Simulation summary

At the HISS level, the S_{C}–C_{i} center in 4H-silicon carbide (h configuration on the C sublattice, M(q = 0) = 0 μ_B, M(q = -1) = 1 μ_B) (remark: it has rearranged away from the named sites; from an extrapolated curve; such values missed their lab check) shows a relaxation energy (charge -1, from the geometry of charge 0) of 0.51 eV and a Huang Rhys factor (charge -1, from the geometry of charge 0) of 8.2.

At the HISS level, Cd on Ga's site next to a vacancy of Ga in wurtzite GaN (space group P63mc) (net spin 2 μB at charge 0 and 3 μB at charge -1, in a metastable form at charge 0) (remark: the same atoms are lower as another defect; may be a broken-symmetry spin state; the spin is unsure; such values missed their lab check) shows a relaxation energy (charge 0, from the geometry of charge -1) of 0.70 eV, a Huang Rhys factor (charge 0, from the geometry of charge -1) of 17, an effective phonon energy (charge 0, along the 0/-1 configuration coordinate) of 36 meV, a relaxation energy (charge -1, from the geometry of charge 0) of 0.65 eV, a Huang Rhys factor (charge -1, from the geometry of charge 0) of 15 and an effective phonon energy (charge -1, along the 0/-1 configuration coordinate) of 37 meV.